{"formula": "orthorhombic Nb3FeB7", "sg": "Cmcm", "xc": "r2SCAN", "electrons per atom (filled shells, Nb 4d)": 4.1, "band centre from the Fermi level (filled shells, Nb 4d) [eV]": -4.27, "electrons per atom (filled shells, Fe 3d)": 6.9, "band centre from the Fermi level (filled shells, Fe 3d) [eV]": -2.65, "electrons per atom (filled shells, B 2p)": 2.5, "band centre from the Fermi level (filled shells, B 2p) [eV]": -6.06}
{"formula": "rhombohedral La2PdAl", "sg": "R3m", "xc": "r2SCAN", "electrons per atom (filled shells, La 5d)": 2.4, "band centre from the Fermi level (filled shells, La 5d) [eV]": -1.70, "electrons per atom (filled shells, La 4f)": 0.2, "band centre from the Fermi level (filled shells, La 4f) [eV]": -1.28, "electrons per atom (filled shells, Pd 4d)": 9.2, "band centre from the Fermi level (filled shells, Pd 4d) [eV]": -3.39}
{"formula": "PbGaTeO6", "sg": "P-31c", "xc": "r2SCAN", "electrons per atom (filled shells, O 2p)": 4.9, "band centre from the Fermi level (filled shells, O 2p) [eV]": -3.54}
{"formula": "trigonal Cs3Ag2ScF9", "sg": "P-3m1", "xc": "r2SCAN", "electrons per atom (filled shells, Cs 5p)": 5.9, "band centre from the Fermi level (filled shells, Cs 5p) [eV]": -6.86, "electrons per atom (filled shells, Ag 4d)": 9.6, "band centre from the Fermi level (filled shells, Ag 4d) [eV]": -2.24, "electrons per atom (filled shells, Sc 3d)": 1.0, "band centre from the Fermi level (filled shells, Sc 3d) [eV]": -4.65}
{"formula": "trigonal KLiSnF6", "sg": "P-31c", "xc": "r2SCAN", "electrons per atom (filled shells, F 2p)": 5.7, "band centre from the valence band top (filled shells, F 2p) [eV]": -0.89}
{"formula": "orthorhombic HfRhSi2", "sg": "Pnma", "xc": "r2SCAN", "electrons per atom (filled shells, Hf 5d)": 3.2, "band centre from the Fermi level (filled shells, Hf 5d) [eV]": -3.54, "electrons per atom (filled shells, Rh 4d)": 8.4, "band centre from the Fermi level (filled shells, Rh 4d) [eV]": -4.17, "electrons per atom (filled shells, Si 3p)": 2.8, "band centre from the Fermi level (filled shells, Si 3p) [eV]": -5.01}
{"formula": "C30H24F8N4O8", "sg": "P-1", "xc": "r2SCAN+rVV10", "electrons per atom (filled shells, C 2p)": 2.5, "band centre from the valence band top (filled shells, C 2p) [eV]": -5.59, "electrons per atom (filled shells, H 1s)": 0.6, "band centre from the valence band top (filled shells, H 1s) [eV]": -5.94, "electrons per atom (filled shells, O 2p)": 4.7, "band centre from the valence band top (filled shells, O 2p) [eV]": -3.52}
{"formula": "monoclinic BaMgIn", "sg": "C2/m", "xc": "r2SCAN", "electrons per atom (filled shells, Ba 5p)": 6.0, "band centre from the Fermi level (filled shells, Ba 5p) [eV]": -14.03, "electrons per atom (filled shells, In 5s)": 1.5, "band centre from the Fermi level (filled shells, In 5s) [eV]": -5.25, "electrons per atom (filled shells, In 5p)": 3.2, "band centre from the Fermi level (filled shells, In 5p) [eV]": -1.38}